Simulation summary

Cu4TiSe4 (I-42m) | r2SCAN+rVV10 with independent particles and HSE06's gap, at 589 nm | refractive-index anisotropy Δn at 589 nm (when below the direct energy gap): 0.094 | index of refraction at λ = 589 nm (if hν is below the direct bandgap): 3.65
ScAl2CON (P3m1) | r2SCAN with independent particles and HSE06's gap, at 589 nm | refractive-index anisotropy Δn at 589 nm (when below the direct energy gap): 0.139 | index of refraction at λ = 589 nm (if hν is below the direct bandgap): 2.40
Be5Te3Se2 (I-4m2) | r2SCAN with independent particles and HSE06's gap, at 589 nm | refractive-index anisotropy Δn at 589 nm (when below the direct energy gap): 0.014 | index of refraction at λ = 589 nm (if hν is below the direct bandgap): 2.65
SrBi4Ti4O15 (Cmc21) | r2SCAN with independent particles and HSE06's gap, at 589 nm | refractive-index anisotropy Δn at 589 nm (when below the direct energy gap): 0.067 | index of refraction at λ = 589 nm (if hν is below the direct bandgap): 2.38
orthorhombic perovskite ZnGeO3 | r2SCAN with independent particles and HSE06's gap, at 589 nm | refractive-index anisotropy Δn at 589 nm (when below the direct energy gap): 0.009 | index of refraction at λ = 589 nm (if hν is below the direct bandgap): 2.01
Be2TeSe (I-42d) | r2SCAN with independent particles and HSE06's gap, at 589 nm | refractive-index anisotropy Δn at 589 nm (when below the direct energy gap): 0.003 | index of refraction at λ = 589 nm (if hν is below the direct bandgap): 2.63
MgZn2S3 (Cmc21) | r2SCAN with independent particles and HSE06's gap, at 589 nm | refractive-index anisotropy Δn at 589 nm (when below the direct energy gap): 0.019 | index of refraction at λ = 589 nm (if hν is below the direct bandgap): 2.24
YAlGeO5 (Pbam) | r2SCAN with independent particles and HSE06's gap, at 589 nm | refractive-index anisotropy Δn at 589 nm (when below the direct energy gap): 0.047 | index of refraction at λ = 589 nm (if hν is below the direct bandgap): 1.87
Bi2TiO5 (Cmc21) | r2SCAN with independent particles and HSE06's gap, at 589 nm | refractive-index anisotropy Δn at 589 nm (when below the direct energy gap): 0.030 | index of refraction at λ = 589 nm (if hν is below the direct bandgap): 2.29
MgGa2SiN4 (I-42m) | r2SCAN with independent particles and G0W0's gap, at 589 nm | refractive-index anisotropy Δn at 589 nm (when below the direct energy gap): 0.019 | index of refraction at λ = 589 nm (if hν is below the direct bandgap): 2.11
La2Hf2O5S2 (I4/mmm) | r2SCAN with independent particles and HSE06's gap, at 589 nm | refractive-index anisotropy Δn at 589 nm (when below the direct energy gap): 0.022 | index of refraction at λ = 589 nm (if hν is below the direct bandgap): 2.25